{"compound": "Pb2AlNbO6", "space_group": "P4/mmm", "system": "+1.5% biaxial strain in the (001) plane, other dimensions held", "method": "DFT-LDA", "mean distance to the nearest neighbour [Å]": 2.082, "shortest distance from Al to its first shell of neighbours [Å]": 1.901, "longest distance from Al to its first shell of neighbours [Å]": 1.987}
{"compound": "Sn2Pt2S4Te3Se", "system": "nanosheet, +4.5% uniaxial strain along the shortest lattice vector", "method": "DFT (PBE)", "calculated band gap [eV]": 0.00}
{"compound": "In2GeSiO7", "space_group": "Cm", "method": "DFT (PBEsol)", "calculated band gap [eV]": 2.43}
{"compound": "SrHfMn2Ga10", "space_group": "Pmmm", "system": "+2.4% biaxial strain in the (001) plane, other dimensions held", "method": "DFT-LDA", "mean distance to the nearest neighbour [Å]": 2.574, "shortest distance from Mn to its first shell of neighbours [Å]": 2.416, "longest distance from Mn to its first shell of neighbours [Å]": 2.490}
{"compound": "InScS3", "space_group": "P63/mmc", "method": "DFT-LDA", "lowest optical phonon at the zone centre (negative if imaginary) [cm⁻¹]": 41.00}
{"compound": "CdNiS2", "space_group": "Fd-3m", "method": "r2SCAN meta-GGA", "volume [Å³/atom]": 16.5}
{"compound": "cuprite-type disilver oxide", "experiment": "band gap 1.46 eV", "method": "HSE06 hybrid DFT", "calculated smallest direct gap [eV]": 1.111}
{"compound": "antifluorite dimagnesium plumbide", "system": "ε_biax = +1.5% in the (001) plane, all other strains zero", "method": "DFT (PBE)", "lowest optical phonon at the zone centre (negative if imaginary) [cm⁻¹]": 155.0}
{"compound": "Cu3Ga2AlO6", "space_group": "C2/m", "method": "PBE0", "calculated band gap [eV]": 3.35}
{"compound": "Ba2HfO4", "space_group": "I4/mmm", "system": "uniaxial ε_[001] = -3%, ε⊥ = 0", "method": "PET-OMat-S (machine-learned potential)", "energy relative to the unstrained cell [meV/atom]": 9.802, "uniaxial stress, positive in tension [GPa]": -6.497}
{"compound": "Cs2HgS2O6", "space_group": "R-3m", "method": "BLYP", "elastic constant C13 [GPa]": 23.93, "elastic constant C33 [GPa]": 42.43, "elastic constant C44 [GPa]": 11.32, "Poisson's ratio (Hill average)": 0.368, "longitudinal speed of sound in a polycrystal [km/s]": 3.327, "transverse speed of sound in a polycrystal [km/s]": 1.519}
{"compound": "Al6SiGe", "space_group": "P-6m2", "system": "uniaxially strained by -1.5% along [1-100]", "method": "DFT (PBE)", "uniaxial stress, positive in tension [GPa]": -1.164}